- Ta (No. 229), in biaxial tension in (100), equal strains in the plane, free along its normal: r²SCAN through-thickness strain at 15% equibiaxial strain -13.3 %, through-thickness strain at 15.2% equibiaxial strain -13.6 %, through-thickness strain at 15.5% equibiaxial strain -13.8 %, through-thickness strain at 15.8% equibiaxial strain -14.3 %, through-thickness strain at 16% equibiaxial strain -15.3 %